Crystal, Case, Theory, Remark, Result
"hydroxylated monoclinic HfO2(-111) surface (2.3 terminal OH/nm², 2.3 bridging OH/nm²)", "surface O atom (bonded to 3 Hf, and to B of the adsorbate; 1.0 Å below the adsorbate-free surface's top heavy atom) beside intact adsorbed BF3, coverage 0.76 per nm²", r2SCAN ΔSCF on r2SCAN+rVV10 geometries, "its lab check passed, but had no case like this", "O 1s binding energy (referenced to the vacuum level of the adsorbate-free surface, calibrated to one measured line) 536.69 eV; O 1s CLS relative to the substrate component 1.48 eV; O 1s initial-state shift vs. the substrate line 0.70 eV; core-hole screening contribution to the O 1s BE shift relative to the substrate signal 0.78 eV"
bare RuAl(110), "surface Ru atom (bonded to 6 Al and 4 Ru, and to S of the adsorbate; 0.1 Å above the adsorbate-free surface's top heavy atom; one of 2 alike) beside intact adsorbed MeSH, coverage 1.00 per nm²", PBEsol ΔSCF on r2SCAN+rVV10 geometries, "its lab check passed, but had no case like this; at best metastable, as a reacted form is lower", Ru 3d5/2 CLS relative to the substrate component 0.20 eV
"cobalt-doped HfO2 in the polar Pca2_1 phase, Co on 3.12% of cation sites with compensating V_O on 1.56% of O sites", "stress-free, one quasi-random Hf31CoO63 cell", r2SCAN+rVV10, -, average Bader charge of Co 1.36 e; average Bader charge of Hf 2.73 e; average Bader charge of O -1.36 e
"a free-standing (11-20) film of 6 cation layers cut from α (corundum, R-3c) Al2O3", "indexed on a 4.8 × 4.8 × 13.0 Å cell, with 1 × (O added as a peroxide) on each face per 36 Å² cell", r2SCAN+rVV10, not checked against measurements; rough, triplet energy relative to the singlet 3.4 eV